Simulation summary

At the DFT-r2SCAN level, Sc3RuAg2 (space group #123) (+1% uniaxial strain along [001]) shows a frequency of the lowest Γ-point optical mode (negative values denote imaginary frequencies) of 75.41 cm-1.
At the DFT-r2SCAN level, Fr2Li3I5 (space group #12) shows a hole eff. mass (directional harmonic avg.) of 0.989 m_e.
According to DFT-HSE06, GaAl2As2Sb (space group #44) (+1.2% biaxial strain in the (010) plane) has a calculated smallest direct gap of 1.792 eV.
At the DFT-r2SCAN level, As2Te2Se (space group #11) shows a formation energy per atom of 0.0 eV/atom.
At the HSEsol level, MnPt5Fe2 (space group #139) (remark: not the ground state) shows a net magnetic moment μ of 1.6 Bohr magnetons per atom.
At the DFT-HSE06 level, Cu4Zr2Se3S3 (space group #8) shows a calculated band-gap energy of 1.4 eV.
At the DFT-r2SCAN level, K2NaLiZn2Te4 (space group C222) shows a crystallographic density D_x of 4.132 g/cc, a mean NN distance of 2.942 Å, a unit cell dimension a of 6.339 Å, a unit-cell edge length b of 15.00 Å, a unit cell dimension c of 6.334 Å and an average distance from Li to its 4 nearest neighbors of 2.700 Å.
At the DFT-PBEsol level, ScPtPdIn (space group #216) shows a density of states within about 0.2 eV of the Fermi energy of 0.472 states/eV per atom and an average v_F of 6.665 10⁵ m/s.
According to CHGNet 0.3.0 (machine-learned potential), MnRh (space group Pm-3m) (+0.8% biaxial strain in the (110) plane) has a frequency of the lowest Γ-point optical mode (negative values denote imaginary frequencies) of 67.67 cm-1.
According to WC, TaWN2 (space group #36) (remark: doubtful: it includes the strain energy of another functional's geometry) has a formation energy per atom of -1.0 eV/atom.
At the DFT-r2SCAN level, Co3AsTe4 (space group #121) (remark: doubtful: the run may have ended in a false, metastable or unconverged electronic or spin state) shows a crystallographic density D_x of 5.727 g/cc, a mean NN distance of 2.590 Å, a unit cell dimension a of 6.065 Å, a unit cell dimension c of 12.01 Å and a mean Co-site bond distance (CN = 4) of 2.569 Å.
At the DFT-PBEsol level, K4Pb2S2TeSe (space group #6) shows a mean clamped-ion dielectric constant of 5.329 and a zero-frequency electronic refractive index (directional average) of 2.308.